| compound | symmetry | case | method | result |
|---|---|---|---|---|
| TiMoReS6 | Cm | - | HSE06+D3(BJ) | energy of formation -1.10 eV per atom |
| NbAu | Pmma | - | DFT-HSE06 | density of states within about 0.2 eV of the Fermi level 0.558 states/eV per atom; mean Fermi velocity 5.219 10⁵ m/s |
| ordered KLiSe0.5Te0.5 | P4mm | uniaxially strained by -1.2% along [110] | r2SCAN+D3(BJ) | energy relative to the unstrained cell 0.553 meV/atom; uniaxial stress, positive in tension -0.568 GPa |
| Ba2Li3Al | Cm | - | DFT-PBEsol | lowest optical phonon at the zone centre (negative if imaginary) 55.77 cm⁻¹ |